Calculated properties

half-Heusler TaIrGe was studied in r2SCAN, where its compression modulus equals 216 GPa.
brannerite-type MgV2O6 (C2/m) was studied in HSE06, where its calculated smallest valence-to-conduction band separation at the same k-point equals 4.07 eV.